Formula  System  Theory  Length of the new B-O bond in the product [Å]  Length of the new H-O bond in the product [Å]
(101)-oriented alpha-cristobalite SiO2 with a silanol number of 4.9 OH/nm2 (all single silanols)  reaction O-B(OMe)2* + H2O → O-B(OH)(OMe)* + MeOH (co-reactant's ligand exchange; following O-H* + B(OMe)3 → O-B(OMe)2* + MeOH; the grafted B is bonded to one O of the surface), calculated in a cell of 1.63 square nanometers  r2SCAN+rVV10  1.38  0.97